Relaxed structures from a DFT study of Ru at the Σ19 (331)[1-10] symmetric tilt grain boundary in fcc Cu

They can include metastable forms and reference structures, such as a clean host or a free molecule. Learned potentials proposed many of the starting structures, and made any amorphous part.

A bicrystal and its third vector (Cu223Ru), relaxed in r2SCAN:
224
Lattice="10.1135 0 0.0002 5.0567 11.0209 0.0033 0.0004 0.0068 23.3777" pbc="T T T"
Cu 6.32 10.598 0.047
Cu 8.849 10.599 0.049
Cu 11.376 10.599 0.05
Cu 13.906 10.598 0.047
Cu 3.792 7.382 0.921
Cu 6.32 7.382 0.921
Cu 8.847 7.379 0.921
Cu 11.378 7.379 0.921
Cu 2.527 1.458 1.105
Cu 5.056 1.458 1.105
Cu 7.585 1.458 1.105
Cu 10.113 1.459 1.104
Cu 3.792 3.487 1.717
Cu 6.32 3.487 1.717
Cu 8.85 3.487 1.721
Cu 11.376 3.487 1.721
Cu 5.056 9.28 1.768
Cu 7.585 9.28 1.769
Cu 10.113 9.275 1.767
Cu 12.64 9.28 1.769
Cu 5.056 5.638 2.299
Cu 7.583 5.637 2.3
Cu 10.113 5.639 2.303
Cu 12.642 5.637 2.301
Cu 1.264 0.133 2.722
Cu 3.793 0.133 2.721
Cu 6.319 0.133 2.721
Cu 8.848 0.133 2.722
Cu 3.793 7.704 3.335
Cu 6.319 7.704 3.335
Cu 8.847 7.701 3.335
Cu 11.379 7.701 3.336
Cu 2.529 2.158 3.475
Cu 5.056 2.16 3.473
Cu 7.583 2.158 3.475
Cu 10.113 2.153 3.479
Cu 3.793 4.246 4.096
Cu 6.319 4.246 4.096
Cu 8.848 4.242 4.097
Cu 11.377 4.242 4.097
Cu 5.056 9.695 4.283
Cu 7.585 9.694 4.284
Cu 10.113 9.693 4.279
Cu 12.64 9.694 4.284
Cu 5.056 6.257 4.907
Cu 7.582 6.251 4.903
Cu 10.113 6.251 4.901
Cu 12.643 6.251 4.903
Cu 1.265 0.687 5.147
Cu 3.791 0.688 5.14
Cu 6.321 0.688 5.14
Cu 8.847 0.687 5.147
Cu 2.527 2.745 5.842
Cu 5.056 2.745 5.837
Cu 7.585 2.745 5.842
Cu 10.113 2.742 5.845
Cu 3.79 8.259 5.844
Cu 6.322 8.259 5.844
Cu 8.848 8.255 5.84
Cu 11.377 8.255 5.84
Cu 3.796 4.797 6.54
Cu 6.317 4.797 6.54
Cu 8.848 4.801 6.536
Cu 11.378 4.801 6.536
Cu 5.056 10.257 6.783
Cu 7.584 10.256 6.786
Cu 10.113 10.258 6.778
Cu 12.641 10.256 6.786
Cu 5.056 6.822 7.402
Cu 7.581 6.815 7.396
Cu 10.113 6.814 7.394
Cu 12.645 6.815 7.396
Cu 1.262 1.245 7.592
Cu 8.849 1.245 7.592
Cu 3.786 1.257 7.576
Cu 6.326 1.257 7.576
Cu 2.525 3.337 8.209
Cu 5.056 3.33 8.212
Cu 7.587 3.337 8.209
Cu 10.113 3.336 8.208
Cu 6.319 8.813 8.359
Cu 8.842 8.792 8.352
Cu 11.384 8.792 8.352
Cu 13.906 8.813 8.359
Cu 3.795 5.352 8.957
Cu 6.317 5.352 8.957
Cu 8.848 5.358 8.956
Cu 11.378 5.358 8.956
Cu 5.056 10.875 9.394
Cu 7.561 10.875 9.404
Ru 10.113 10.856 9.382
Cu 12.665 10.875 9.404
Cu 5.056 7.229 9.911
Cu 7.577 7.222 9.91
Cu 10.113 7.218 9.912
Cu 12.649 7.222 9.91
Cu 1.259 2.019 9.97
Cu 3.784 2.025 9.97
Cu 6.328 2.025 9.97
Cu 8.853 2.019 9.969
Cu 5.056 4.048 10.589
Cu 2.526 4.052 10.586
Cu 7.586 4.052 10.586
Cu 10.113 4.053 10.585
Cu 6.317 9.119 10.784
Cu 8.839 9.091 10.795
Cu 11.387 9.091 10.795
Cu 13.909 9.119 10.784
Cu 3.794 5.935 11.645
Cu 6.319 5.935 11.645
Cu 8.848 5.938 11.647
Cu 11.378 5.938 11.647
Cu 1.263 0.409 11.736
Cu 3.795 0.4 11.726
Cu 6.318 0.4 11.726
Cu 8.85 0.409 11.736
Cu 8.848 3.648 12.61
Cu 11.378 3.648 12.61
Cu 3.788 3.656 12.615
Cu 6.325 3.656 12.615
Cu 5.056 9.558 12.802
Cu 7.58 9.559 12.802
Cu 10.113 9.558 12.797
Cu 12.646 9.559 12.802
Cu 2.53 1.742 13.446
Cu 5.056 1.746 13.441
Cu 7.582 1.742 13.446
Cu 10.113 1.745 13.447
Cu 3.79 7.533 13.421
Cu 6.323 7.533 13.421
Cu 8.849 7.534 13.419
Cu 11.377 7.534 13.419
Cu 2.525 5.385 14.004
Cu 5.056 5.389 13.995
Cu 7.588 5.385 14.004
Cu 10.113 5.384 13.996
Cu 6.322 10.893 14.408
Cu 8.85 10.892 14.408
Cu 11.377 10.892 14.408
Cu 13.905 10.893 14.408
Cu 3.794 3.317 15.023
Cu 6.319 3.317 15.023
Cu 8.849 3.317 15.023
Cu 11.377 3.317 15.023
Cu 5.056 8.865 15.172
Cu 7.587 8.866 15.172
Cu 10.113 8.868 15.168
Cu 12.639 8.866 15.172
Cu 3.79 6.777 15.797
Cu 6.322 6.777 15.797
Cu 8.85 6.777 15.798
Cu 11.376 6.777 15.798
Cu 2.529 1.33 15.971
Cu 5.056 1.329 15.97
Cu 7.584 1.33 15.971
Cu 10.113 1.33 15.967
Cu 2.528 4.763 16.599
Cu 5.056 4.767 16.597
Cu 7.585 4.763 16.599
Cu 10.113 4.765 16.6
Cu 6.323 10.336 16.83
Cu 8.849 10.336 16.834
Cu 11.378 10.336 16.834
Cu 13.904 10.336 16.83
Cu 3.793 2.766 17.535
Cu 6.32 2.765 17.534
Cu 8.851 2.765 17.535
Cu 11.376 2.765 17.535
Cu 5.056 8.276 17.537
Cu 7.587 8.275 17.536
Cu 10.113 8.277 17.535
Cu 12.64 8.275 17.536
Cu 3.791 6.215 18.238
Cu 6.322 6.215 18.238
Cu 8.849 6.215 18.238
Cu 11.378 6.215 18.239
Cu 2.529 0.766 18.471
Cu 5.057 0.764 18.471
Cu 7.585 0.766 18.471
Cu 10.113 0.763 18.469
Cu 2.527 4.2 19.1
Cu 5.057 4.201 19.1
Cu 7.586 4.2 19.1
Cu 10.113 4.201 19.101
Cu 6.322 9.775 19.27
Cu 8.85 9.775 19.276
Cu 11.377 9.775 19.276
Cu 13.905 9.775 19.27
Cu 5.057 7.684 19.901
Cu 7.587 7.686 19.9
Cu 10.114 7.687 19.901
Cu 12.64 7.686 19.901
Cu 1.264 2.208 20.045
Cu 3.793 2.209 20.045
Cu 6.321 2.209 20.045
Cu 8.85 2.208 20.045
Cu 3.791 5.661 20.662
Cu 6.322 5.661 20.662
Cu 8.85 5.662 20.664
Cu 11.377 5.662 20.664
Cu 2.529 0.146 21.073
Cu 5.057 0.147 21.076
Cu 7.585 0.147 21.073
Cu 10.113 0.146 21.073
Cu 2.528 3.782 21.614
Cu 5.057 3.783 21.614
Cu 7.585 3.782 21.614
Cu 10.113 3.781 21.614
Cu 6.32 9.019 21.646
Cu 13.907 9.019 21.646
Cu 8.85 9.018 21.652
Cu 11.377 9.018 21.652
Cu 5.057 6.992 22.275
Cu 7.585 6.995 22.274
Cu 10.113 6.993 22.277
Cu 12.642 6.995 22.274
Cu 1.265 1.883 22.461
Cu 3.792 1.884 22.462
Cu 6.321 1.884 22.462
Cu 8.849 1.883 22.461
Cu 3.792 5.109 23.327
Cu 6.321 5.109 23.327
Cu 8.849 5.106 23.328
Cu 11.378 5.106 23.329

A bicrystal and its third vector (Cu55Ru), relaxed in r2SCAN:
56
Lattice="2.5284 0 0 0 11.0209 0.0125 -0.0001 0.0265 23.4087" pbc="T T T"
Cu 1.265 10.587 0.045
Cu 1.264 7.387 0.913
Cu 0.001 1.439 1.105
Cu 1.264 3.474 1.701
Cu 0 9.278 1.775
Cu 2.528 5.633 2.285
Cu 1.264 0.127 2.727
Cu 1.264 7.698 3.33
Cu 2.528 2.15 3.472
Cu 1.263 4.234 4.081
Cu 2.527 9.693 4.292
Cu 2.527 6.24 4.887
Cu 1.263 0.681 5.149
Cu 2.527 2.733 5.84
Cu 1.262 8.248 5.833
Cu 1.262 4.784 6.518
Cu 2.526 10.244 6.79
Cu 2.526 6.806 7.373
Cu 1.262 1.255 7.593
Cu 2.526 3.335 8.21
Cu 1.262 8.771 8.368
Cu 1.262 5.344 8.92
Ru 2.526 10.851 9.455
Cu 2.527 7.182 9.89
Cu 1.262 2.08 10.004
Cu 2.527 4.122 10.6
Cu 1.262 9.009 10.873
Cu 1.262 6.005 11.68
Cu 1.263 0.432 11.762
Cu 1.263 3.715 12.63
Cu 2.527 9.617 12.843
Cu 2.527 1.798 13.463
Cu 1.264 7.594 13.453
Cu 2.528 5.441 14.027
Cu 1.264 10.955 14.44
Cu 1.265 3.366 15.042
Cu 0 8.926 15.204
Cu 1.265 6.83 15.827
Cu 0.001 1.386 16.003
Cu 0.001 4.812 16.622
Cu 1.265 10.391 16.864
Cu 1.266 2.815 17.565
Cu 0.001 8.325 17.564
Cu 1.266 6.259 18.263
Cu 0.001 0.814 18.504
Cu 0.001 4.245 19.128
Cu 1.266 9.821 19.3
Cu 0.002 7.727 19.924
Cu 1.265 2.255 20.079
Cu 1.265 5.702 20.689
Cu 0.001 0.19 21.108
Cu 0.001 3.825 21.645
Cu 1.266 9.056 21.67
Cu 0.001 7.031 22.3
Cu 1.265 1.927 22.498
Cu 1.265 5.147 23.357
